Simulation summary

LiAlTe2 (I-42d); Boltzmann equation in r2SCAN; ratio of coherence conductivity κ_c to total lattice thermal conductivity κ_L at 300 K (BTE with the r2SCAN functional) 1.32 %; anisotropy factor κ_lat(max)/κ_lat(min) at T = 300 K from the BTE with the r2SCAN meta-GGA 1.34; smallest eigenvalue of the κ_L tensor at 300 K (r2SCAN-BTE) 6.39 W m⁻¹ K⁻¹; r2SCAN Boltzmann-equation mean phonon linewidth relative to frequency at 300 K 1.13 %; lattice thermal conductivity (κ_xx + κ_yy + κ_zz)/3 at 300 K in r2SCAN 7.1 W m⁻¹ K⁻¹
orthorhombic BaCaSn (Pnma, #62), temperature: 300, bands: hse06, carriers: electrons, doping: 19; r2SCAN's bands fitted to HSE06's (with spin-orbit coupling); HSE06+SOC band gap of the bands used 0.58 eV
Mg2GaSbO6 (R3); DFT-r2SCAN; average volume per atom 10.5 A^3/atom
cubic HfMoZn4 (211) (F-43m, #216); DFT-r2SCAN; γ_surf 2.02 J/m2
monoclinic Sn3WO6 (C2/c, #15); r2SCAN+rVV10, averaged at 300 K; average effective mass of holes 4.44 m_0
orthorhombic Ni2CuB (Cmcm, #63), spin-orbit: if heavy; DFT-r2SCAN; r2SCAN resistivity of a square wire of width 8 nm at 300 K, including any spin-orbit correction 18.7 micro-ohm cm
hexagonal ScHf (10-13) (P-6m2, #187); DFT-r2SCAN; γ_surf 1.71 J/m2
Y3InTe2 (Immm); Boltzmann equation in r2SCAN+rVV10 (remark: without scattering by electrons; metallic, and in good metals electrons carry most of the heat; the lattice part leaves out scattering by electrons, so may be too high); anisotropy factor κ_lat(max)/κ_lat(min) at T = 300 K from the BTE with the r2SCAN meta-GGA 1.65; smallest eigenvalue of the κ_L tensor at 300 K (r2SCAN-BTE) 13.94 W m⁻¹ K⁻¹; isotropic average of the lattice thermal conductivity tensor at 300 K (Boltzmann transport, r2SCAN meta-GGA) 16.97 W m⁻¹ K⁻¹
antiperovskite Ti3AlN; r2SCAN, from the optical spectrum; conduction-electron plasma energy 2.14 eV
tetragonal NaCd2InTe4 (I-42m, #121); PBEsol, with the gap widened to HSE06's; ε_∞ (scissor-corrected to the HSE06 gap) 6.5; ε_static (E_g widened to the HSE06 value) 9.5
chalcopyrite AgGaS2 (I-42d); DFT-r2SCAN; r2SCAN-BTE phonon thermal conductivity at 300 K, maximised over all directions 1.08 W m⁻¹ K⁻¹
rhombohedral CaLa2Co (0001) (R3m, #160); DFT-r2SCAN; γ_surf 0.37 J/m2